Relaxed structures from a DFT study of a free-standing 0.5 nm thick (100) film of Al2Sc (Fd-3m); 5 atomic layers, both faces Al-terminated

They can include metastable forms, forms that only their symmetry keeps from distorting, and reference structures, such as a clean host or a free molecule. Many lattices were held, and may come from another functional.

A film (6 Al and 2 Sc atoms), relaxed in PBEsol:
8
Lattice="5.3436 0 0 0 5.3436 0 0 0 18.8" pbc="T T F"
Al 1.384 2.672 7.532
Al 3.96 2.672 7.532
Sc 2.672 0 8.557
Al 0 1.336 9.4
Al 0 4.008 9.4
Sc 2.672 2.672 10.243
Al 1.384 0 11.268
Al 3.96 0 11.268

A film (6 Al and 2 Sc atoms), relaxed in r2SCAN:
8
Lattice="5.3436 0 0 0 5.3436 0 0 0 18.8" pbc="T T F"
Al 1.385 2.672 7.542
Al 3.959 2.672 7.542
Sc 2.672 0 8.531
Al 0 1.336 9.4
Al 0 4.008 9.4
Sc 2.672 2.672 10.269
Al 1.385 0 11.258
Al 3.959 0 11.258
